At the r2SCAN level, a (530) slab of LiOs5Ta4 (No. 12) shows a surface energy of 3.10 J/m².
At the r2SCAN level, InNaTe2 (No. 140) shows a formation energy of -0.75 eV per atom.